Simulation summary

Formula	Space group	Case	Method	Remark	Result
In₂Ga₂BAs₅	Cm	point defect Ge_As (site 2 of 5), 1 in 15	r²SCAN	-	substitution energy 1.11 eV
La6Ge3I5	P-1	neutral La vacancy (next to 4 Ge and 2 I), 28-atom cell, from the pure elements	r2SCAN+SOC	doubtful: it includes the strain energy of another functional's geometry	formation energy 4.68 eV
Zr2N	I41/amd	(001) surface, 11.9 Å film	r2SCAN+rVV10	-	work function 3.32 eV
AlB₃N₄	R3m	-	WC	-	calculated smallest direct gap 3.953 eV
FrIBrCl	R3m	-	r²SCAN	-	calculated widest gap near the Fermi level 2.330 eV; calculated gap between filled and empty levels 2.330 eV
Hg₄SSe₃	Pmn2₁	-	vdW-DF2	-	calculated gap between filled and empty levels 0.000 eV
LaCoSb₂	P4/nmm	(100) surface plane, 8.7 Å film	WC	-	calculated band gap 0.00 eV
MgCd₆HgTe₈	Pm	point defect P_Te (site 7 of 8), 1 in 16	r²SCAN	-	calculated widest gap near the Fermi level 0.986 eV; calculated gap between filled and empty levels 0.000 eV
Ba₂CaS₃	Immm	(100) surface plane, 8.6 Å film	sX-LDA	-	calculated band gap 2.64 eV
K₃NiO₂	P4₂/mnm	-	PBEsol	-	magnetic moment 0.17 μB per atom
UFe₂Si₂	I4/mmm	(100) surface plane, 3.9 Å film	vdW-DF-cx+SOC	-	density of states within about 0.2 eV of the Fermi level 0.888 states/eV per atom; largest spin moment on one atom 0.000 μB
Y2Cu6Al	P-3m1	(11-20) surface, 10.7 Å film	SOGGA	doubtful: it includes the strain energy of another functional's geometry	surface energy 1.65 J/m²
Au₂CuIn₂Sn	P4̄m2	point defect Pt_Cu, 1 in 4	r2SCAN+SOC	-	density of states within about 0.4 eV of the Fermi level 0.376 states/eV per atom
SnSi13	Imm2	neutral Si vacancy (site 4 of 7), 28-atom cell, Si-rich	HSE06	doubtful: it includes the strain energy of another functional's geometry	formation energy 2.88 eV
Zr₃AlN	Cmcm	(110) surface plane, 9.6 Å film	r²SCAN	-	work function 3.27 eV
SrH₄N₂	I4₁/amd	(110) surface plane, 5.8 Å film	rSCAN	-	electron affinity 1.63 eV